With r2SCAN, we obtain for tetragonal LiMn₂CuAs₂ [P4̄m2] a largest site-resolved magnetic moment of 3.98 Bohr magnetons, a volume magnetization μ_0M of 0.00 T and an energy of the lowest non-ferromagnetic order relative to the ferromagnetic state of -402.9 meV per magnetic atom.
Calculations on Co2GeAs [P-6m2] with r2SCAN (remark: the magnetic order is undecided) yield a largest site-resolved magnetic moment of 0.52 Bohr magnetons, a volume magnetization μ_0M of 0.00 T, a modulus of the electron spin polarization P(E_F) of 0.00 % and an energy of the lowest non-ferromagnetic order relative to the ferromagnetic state of -1 meV per magnetic atom.
With r2SCAN, we obtain for monoclinic Cu₂Al₂O₅ [C2/m] a largest site-resolved magnetic moment of 0.64 Bohr magnetons, a volume magnetization μ_0M of 0.00 T and an energy of the lowest non-ferromagnetic order relative to the ferromagnetic state of -18 meV per magnetic atom.
Calculations on rhombohedral SrMnZr₂O₆ [R3] with r2SCAN+U yield a largest site-resolved magnetic moment of 4.29 Bohr magnetons, a volume magnetization μ_0M of 0.00 T and an energy of the lowest non-ferromagnetic order relative to the ferromagnetic state of -3 meV per magnetic atom.
With r2SCANh, we obtain for Cu2Mn3Te4 [I-42m] a largest site-resolved magnetic moment of 4.43 Bohr magnetons, a volume magnetization μ_0M of 0.00 T and an energy of the lowest non-ferromagnetic order relative to the ferromagnetic state of -161 meV per magnetic atom.
With r2SCAN, we obtain for monoclinic Ag₂RhHfO₅ [P2₁/m] a largest site-resolved magnetic moment of 0.49 Bohr magnetons, a volume magnetization μ_0M of 0.00 T and an energy of the lowest non-ferromagnetic order relative to the ferromagnetic state of -3 meV per magnetic atom.
With r2SCAN+U, we obtain for triplite LiFe(SO₄)F a largest site-resolved magnetic moment of 3.40 Bohr magnetons, a volume magnetization μ_0M of 0.00 T and an energy of the lowest non-ferromagnetic order relative to the ferromagnetic state of -2 meV per magnetic atom.
With r2SCAN+U+rVV10, we obtain for CoSnO4 [Pbcn] a largest site-resolved magnetic moment of 0.91 Bohr magnetons, a volume magnetization μ_0M of 0.00 T and an energy of the lowest non-ferromagnetic order relative to the ferromagnetic state of -5 meV per magnetic atom.
With r2SCAN, we obtain for TaTcO4 [I41md] a largest site-resolved magnetic moment of 1.05 Bohr magnetons and a volume magnetization μ_0M of 0.00 T.
Calculations on orthorhombic Li₂MgMn₂O₆ [C222₁] with r2SCAN (remark: the magnetic order is undecided) yield a largest site-resolved magnetic moment of 2.52 Bohr magnetons, a volume magnetization μ_0M of 0.00 T and an energy of the lowest non-ferromagnetic order relative to the ferromagnetic state of -0.2 meV per magnetic atom.
With r2SCAN, we obtain for Ca2Co3RuGa3Ge [Pmm2] a largest site-resolved magnetic moment of 1.27 Bohr magnetons, a volume magnetization μ_0M of 0.00 T and a modulus of the electron spin polarization P(E_F) of 0.00 %.
With r2SCAN+rVV10, we obtain for monoclinic Y₂ZnNiSe₅ [Pm] (remark: the magnetic order is undecided) a largest site-resolved magnetic moment of 1.45 Bohr magnetons, a volume magnetization μ_0M of 0.00 T and an energy of the lowest non-ferromagnetic order relative to the ferromagnetic state of 0.0 meV per magnetic atom.
Calculations on orthorhombic RuIr₃O₈ [Immm] with r2SCAN yield a largest site-resolved magnetic moment of 0.49 Bohr magnetons, a volume magnetization μ_0M of 0.05 T, a modulus of the electron spin polarization P(E_F) of 9 % and an energy of the lowest non-ferromagnetic order relative to the ferromagnetic state of 9 meV per magnetic atom.
With r2SCAN, we obtain for rhombohedral CrNb₆O₇ [R3̄] a largest site-resolved magnetic moment of 2.10 Bohr magnetons, a volume magnetization μ_0M of 0.00 T, a modulus of the electron spin polarization P(E_F) of 0.00 % and an energy of the lowest non-ferromagnetic order relative to the ferromagnetic state of -15 meV per magnetic atom.
Calculations on triclinic CeScCdH₇ [P1̄] with r2SCAN+rVV10 (remark: the magnetic order is undecided) yield a largest site-resolved magnetic moment of 0.89 Bohr magnetons, a volume magnetization μ_0M of 0.11 T, a modulus of the electron spin polarization P(E_F) of 51 % and an energy of the lowest non-ferromagnetic order relative to the ferromagnetic state of 0.0 meV per magnetic atom.
Calculations on monoclinic Ni₃PtO₅ [Pm] with r2SCAN+U yield a largest site-resolved magnetic moment of 1.66 Bohr magnetons, a volume magnetization μ_0M of 0.00 T and an energy of the lowest non-ferromagnetic order relative to the ferromagnetic state of -100.5 meV per magnetic atom.